Computed values

- zinc-blende SiGe (F-43m, cubic), +1% strain applied along the [111] axis: optB86b-vdW theoretical band gap 0.6 eV; vs expt.: Si0.5Ge0.5 (alloy, amorphous): optical gap 1.43 eV (film, hydrogenated a-Si,Ge:H, about 50 at.% Ge, magnetron sputtered, Tauc plot)
- Cr2O3 (R-3c): PBEsol+U theoretical band gap 2.6 eV; vs expt.: band gap 3.5 eV (eskolaite)
- TiNb2CN2 (I4mm, tetragonal), +1.6% strain applied along the [001] axis: r²SCAN theoretical band gap 0.0 eV
- MgZnTe2 (P3m1, trigonal), under biaxial strain of -0.8% in the (0001) plane: HSE03 theoretical band gap 2.1 eV